Task: estimate the r2SCAN meta-GGA result for Pd8Si in Cmcm.
Answer: density 11.01 g/cm³, energy above competing phases -3 meV/atom, cohesive energy 4.44 eV/atom and states at Fermi level 0.61 per eV per atom

Q: What does MS2 give for HfNb3S2 in P4mm?
A: The density is 8.14 g/cm³ and the states at Fermi level is 0.55 per eV per atom.

Q: What does r2SCAN+rVV10 give for As5MoTi2 in C2/m?
A: The density is 6.82 g/cm³, the energy above competing phases is 114 meV/atom, the cohesive energy is 4.45 eV/atom and the states at Fermi level is 0.45 per eV per atom.

Task: estimate the r2SCAN+rVV10 result for CmPS3 in Pnma.
Answer: density 5.13 g/cm³ and cohesive energy 4.52 eV/atom

Task: estimate the r2SCAN meta-GGA result for BiNi2Si2Ti in P4mm.
Answer: density 7.35 g/cm³, energy above competing phases 188 meV/atom, cohesive energy 4.68 eV/atom and states at Fermi level 0.60 per eV per atom

Q: What does r2SCAN meta-GGA give for B4CoFe3Y4 in P-42m?
A: The density is 5.46 g/cm³, the energy above competing phases is 46 meV/atom, the cohesive energy is 5.32 eV/atom and the states at Fermi level is 0.56 per eV per atom.

Task: estimate the vdW-DF3-opt2 result for SSb2Te2 in Pnma.
Answer: density 5.70 g/cm³ and energy above competing phases 57 meV/atom

Task: estimate the r2SCAN+rVV10 result for TeS2 in P21212.
Answer: density 3.89 g/cm³, energy above competing phases 50 meV/atom and cohesive energy 2.84 eV/atom

Q: What does r2SCAN+rVV10 give for GaGe in F-43m (no spin)?
A: The density is 5.14 g/cm³, the cohesive energy is 3.36 eV/atom and the states at Fermi level is 0.545 per eV per atom.

Q: What does r2SCAN meta-GGA give for AuGaO4Zr in P-1?
A: The density is 7.34 g/cm³ and the cohesive energy is 5.56 eV/atom.

Q: What does r2SCAN+U+rVV10 give for O4SnTi2 in Pmma?
A: The density is 5.07 g/cm³, the energy above competing phases is 47 meV/atom and the states at Fermi level is 0.12 per eV per atom.

Q: What does r2SCAN meta-GGA give for BN in P63/mmc?
A: The density is 2.21 g/cm³, the energy above competing phases is -1241 meV/atom and the cohesive energy is 6.87 eV/atom.
When it is measured, the density is 2.18 g/cm³ (hexagonal (h-BN)) and the cohesive energy is 6.6 eV per atom (hexagonal).

Task: estimate the r2SCAN meta-GGA result for C42LiS8TlV4 in P3.
Answer: density 2.74 g/cm³, energy above competing phases 20 meV/atom, cohesive energy 6.80 eV/atom and states at Fermi level 0.07 per eV per atom

Task: estimate the r2SCAN meta-GGA result for Cu2MgS5Y2 in Cmcm.
Answer: density 3.93 g/cm³, energy above competing phases 26 meV/atom and cohesive energy 4.84 eV/atom

Q: What does r2SCAN meta-GGA give for Fe3Ge3Ti2V in Pnma?
A: The density is 7.02 g/cm³, the energy above competing phases is 32 meV/atom, the cohesive energy is 4.81 eV/atom and the states at Fermi level is 0.59 per eV per atom.

Q: What does r2SCAN meta-GGA give for NbIr2Zn in I4/mmm?
A: The density is 15.17 g/cm³, the cohesive energy is 6.11 eV/atom and the states at Fermi level is 0.313 per eV per atom.